Calculated properties

With PBEsol, we obtain for Mg3Cu5O8 in Pm a mean bond length between the Cu site and its 4 nearest neighbours of 1.943 Å. With PBEsol, we obtain for Mg3CdCu4O8 in Pm a mean bond length between the Cu site and its 4 nearest neighbours of 1.952 Å.